Calculated properties

Calculations on the reaction N(CH3)3* → CH3N(CH2)CH3* + H* on Ru(0001) with optB88-vdW//rev-vdW-DF2 (remark: not checked against measurements) yield a reaction energy (each species adsorbed separately) of -0.24 eV. With HSE06, we obtain for an O-vacancy defect near the Hf0.5Zr0.5O2(100) (orthorhombic)/SiO2 (amorphous) interface (0.3 Å into the orthorhombic Hf0.5Zr0.5O2 from interface 1, at a site bonded to 1 Hf + 1 Si + 1 Zr) (remark: one site in one model; this method missed its lab check) an isotropic Si-29 hyperfine coupling of the atom with the most spin (charge state -1) of 14.1 MHz. With LAK on r²SCAN geometries, we obtain for an In atom (with a share of the trapped electrons; neighbours O at 2.12, 2.17, 2.33, 2.38 and 2.53 Å; nearest metal Zn at 2.70 Å; 2.52 Å from the defect) at interstitial H (charge -1; as a hydroxyl; nearest metals Ga at 2.3 Å, Ga at 2.4 Å, Ga at 2.5 Å, In at 2.5 Å and In at 2.8 Å) in amorphous oxide with a metal composition of In:Ga:Zn = 2:3:1 (remark: such values missed their lab check, which had only other elements; a learned potential made the glass; it may ionize in a larger cell; metals trap two of the electrons, and in HSE06 such forms are almost never as stable as charge +1; the sign means little, as η is near 1) a quadrupole coupling C_Q of ¹¹⁵In of -168 MHz and a field-gradient asymmetry η of 0.85. With harmonic transition-state theory on optB88-vdW//rev-vdW-DF2, we obtain for H* + BCl* → B* + HCl* on Rh(211) (remark: the same calculation in rev-vdW-DF2 missed its lab check on barriers; freeing the products takes more than this barrier; probably too high; only an estimate, as no saddle converged; a reactant or product has no intact minimum) a log10 of the forward rate constant in s⁻¹ (200 °C, per site at unit coverages) of 1.6, a log10 of the forward rate constant in s⁻¹ (300 °C, per site at unit coverages) of 3.9 and a log10 of the forward rate constant in s⁻¹ (400 °C, per site at unit coverages) of 5.5. With r2SCAN, we obtain for interstitial W in tetragonal PbTiO3 [P4mm] (remark: the spin is unsure; a lower state may be missing; the guest may have taken a host atom's site; this charge state isn't settled) a local moment on the W atom (charge +5, in its PAW sphere) of 0.26 μB and a local moment on the W atom (charge +3, in its PAW sphere) of -0.08 μB. Calculations on a boron–hydrogen defect pair (B_{Ga}–H_{i}) in zinc-blende GaAs (charge -1, atom: B with 1 H at 1.20 Å and 3 As at 2.13 Å, part of the defect) with r2SCAN yield a Bader charge of B (ground state) of 0.78 e. Calculations on a titanium substitutional on tin in cassiterite (SnO2) with DD-RSH-CAM (remark: this method missed its lab check on levels) yield a zero phonon line (electron capture at charge +1) of 2.70 eV, a relaxation energy (electron capture at charge +1) of 1.42 eV, a mean phonon energy (electron capture at charge +1) of 51 meV, a lower bound on the Huang Rhys factor (electron capture at charge +1) of 27.6, a classical barrier to nonradiative capture (electron capture at charge +1) of 0.29 eV and an emission peak if radiative (electron capture at charge +1) of 1.28 eV. With PBEsol ΔSCF on r²SCAN+rVV10 geometries, we obtain for a Hf atom (bonded to 4 O, and to O of the surface) of intact adsorbed Hf(OMe)4 on Si(100)(2×1) with 0.5 ML OH and 0.5 ML H paired on each dimer, with OH confined to one side of the row (coverage = 0.85/nm2) (remark: not checked against measurements; less sure for a transition metal in a compound) a core-level Hf 4f7/2 binding-energy shift (relative to Hf bonded to 4 O in gaseous Hf(OMe)4) of -0.57 eV.